Calculated properties

Within DFT (LDA), Li substituting for Mg in Mg2LaPt in Cmcm (1 in 12) (remark: doubtful: it includes the strain energy of another functional's geometry) is found to have a substitution energy of 0.39 eV.